Computed values

- C10H18CaCl2N2O4 (space group P21/c): r²SCAN+rVV10 hole effective mass along the b axis 11 m_0, effective mass of holes at 13° to the c-axis 11 m_0
- Ag₂PbGeS₄ (space group Ama2): r2SCAN meta-GGA m*h,∥c 0.64 m_0, hole effective mass along the b axis 0.88 m_0, a-axis hole effective mass 2.8 m_0
- AgIn₄AlTe₈ (space group P4̄2m): r²SCAN+rVV10 effective hole mass parallel to the ab plane 0.69 m_0, m*h,∥c 6.8 m_0
- PdF₂ (space group P2₁/c): r2SCAN meta-GGA hole effective mass along the b axis 2.5 m_0, hole effective mass at 5 degrees from the crystallographic a direction 3.8 m_0, hole eff. mass (5° from ab-plane normal) 12 m_0
- Sr₂HgAs₂ (space group Cmc2₁): r²SCAN+rVV10 a-axis hole effective mass 0.15 m_0, hole effective mass along the b axis 0.70 m_0, m*h,∥c 1.2 m_0
- Nd₄Re₂O₁₁ (space group P4₂/n): r2SCAN meta-GGA effective hole mass parallel to the ab plane 12 m_0, m*h,∥c 20 m_0
- Na2Cr3Cl8 (space group C2/m): r²SCAN+U+rVV10 m*h,∥c 13 m_0
- FeWO4Cl (space group P4/nmm): r²SCAN+U+rVV10 effective hole mass parallel to the ab plane 4.6 m_0, m*h,∥c 8.4 m_0
- Cs₂LiInAs₂ (space group Ibam): r²SCAN+rVV10 a-axis hole effective mass 0.48 m_0, m*h,∥c 0.75 m_0, hole effective mass along the b axis 3.7 m_0
- Pa₂SeCl₈ (space group C2/m): r²SCAN+rVV10 hole effective mass along the b axis 8.9 m_0, m*h (16° off [101̄]) 13 m_0, effective mass of holes at 22° to the bc-plane normal 36 m_0
- Sc₂(SeO₃)₂(SeO₄) (space group P2₁/c): r2SCAN meta-GGA hole effective mass along the b axis 2.8 m_0, hole effective mass at 5 degrees from the crystallographic a direction 6.8 m_0, hole eff. mass (5° from ab-plane normal) 39 m_0
- C6H10Cu2N20 (space group P21/c): r²SCAN+rVV10 hole effective mass along the b axis 0.61 m_0
- Tl₃OI (space group P6₃/mmc): r²SCAN+rVV10 effective hole mass parallel to the ab plane 0.35 m_0, m*h,∥c 0.69 m_0
- CaMgTi2O6 (space group C2/c): r2SCAN meta-GGA m*h (22° off [101̄]) 2.7 m_0, m*h (12° off [101]) 5.1 m_0, hole effective mass along the b axis 6.5 m_0
- CsDyS2 (space group R-3m): r²SCAN+rVV10 effective hole mass parallel to the ab plane 0.66 m_0, m*h,∥c 4.7 m_0
- C₂₂H₁₂N₂ (space group P2₁/c): r²SCAN+rVV10 a-axis hole effective mass 1.5 m_0, effective mass of holes along c* 17 m_0, hole effective mass along the b axis 49 m_0
- RaMoO₄ (space group I4₁/a): r2SCAN meta-GGA effective hole mass parallel to the ab plane 4.0 m_0, m*h,∥c 11 m_0
- FrBiF₆ (space group R3̄): r2SCAN meta-GGA effective hole mass parallel to the ab plane 6.5 m_0, m*h,∥c 13 m_0
- C₁₃H₁₀CdFNO₅ (space group P1̄): r²SCAN+rVV10 m*h (18° off [11̄1̄]) 20 m_0
- MgMoF₆ (space group R3̄): r²SCAN+U effective hole mass parallel to the ab plane 24 m_0, m*h,∥c 14 m_0
- Ba₂AcIrO₆ (space group C2/m): r2SCAN meta-GGA hole effective mass along the b axis 1.8 m_0, effective mass of holes at 2° to the c-axis 2.7 m_0, effective mass of holes at 2° to the bc-plane normal 42 m_0
- Cs₃HIF (space group P2₁/m): r²SCAN+rVV10 hole effective mass along the b axis 6.1 m_0
- C₇H₉ClN₄O₄S (space group P1̄): r²SCAN+rVV10 hole mass mh at 16° off the b-axis 14 m_0, m*h (19° off [101̄]) 16 m_0, m*h (13° off [101]) 44 m_0
- C₆H₇AuN₄ (space group P1̄): r²SCAN+rVV10 m*h (15° off [110]) 1.6 m_0, m*h (16° off [011]) 6.6 m_0, m*h (11° off [11̄1]) 40 m_0